Calculated properties

With DFT (r2SCAN), we obtain for an O vacancy with added H near the interface of orthorhombic Hf0.5Zr0.5O2(100) on amorphous SiO2 (1.8 Å into the orthorhombic Hf0.5Zr0.5O2 from interface 2) (remark: one site in one model; a metastable level in HSE06; the same calculation in HSE06 missed its lab check) a defect charge transition energy (+1/0) above the valence band edge of orthorhombic Hf0.5Zr0.5O2 of 4.02 eV and a defect charge transition energy (0/-1) above the valence band edge of orthorhombic Hf0.5Zr0.5O2 of 4.06 eV.